Computed values

Calculations on 1T-platinum disulfide with r²SCAN+D4 yield a density of 7.58 g/cm³ and an energy above competing phases of -87 meV/atom. Experimentally, it has a density of 7.66 g/cm³ (298 K).